When ScMn6Sn7 [R3m] is calculated with DFT (r2SCAN), the computed Eg is 0.00 eV.

When Sc2Hf3Ir3Cu2Sn2Sb3 [P3m1] is calculated with hybrid DFT (HSE06), the computed Eg is 0.00 eV.

When Li4Ca3Ge2N6 [C2/m] is calculated with DFT (r2SCAN), the computed Eg is 3.13 eV.

When Li3Ir3In2 [P-4m2] is calculated with hybrid DFT (HSE06), the computed Eg is 0.00 eV.

When MgAl2SiP4 [Pmn2_1] is calculated with hybrid DFT (HSE06), the computed Eg is 2.43 eV.

When CdAs2 [I4_122] is calculated with HSE06+D3, the computed Eg is 0.93 eV. In the lab, it shows a band gap of 1.0 eV (tetragonal).

When VW6O12 [R-3] is calculated with DFT (r2SCAN), the computed Eg is 0.37 eV.

When Ca15ThSn16O48 [R3] is calculated with B3LYP, the computed Eg is 1.97 eV.

When Lu15TaW7TcO48 [P1] is calculated with DFT (r2SCAN), the computed Eg is 1.99 eV.

We ran hybrid DFT (HSE06) on NiPdP4 [P2_1/c] and found that its computed Eg is 0.00 eV.

When ordered BeTe0.25Se0.75 [P3m1] is calculated with HSE06 with spin-orbit coupling, the computed Eg is 2.24 eV.

We ran an optimally tuned hybrid on CO2 [Pnma] and found that its computed Eg is 11.81 eV.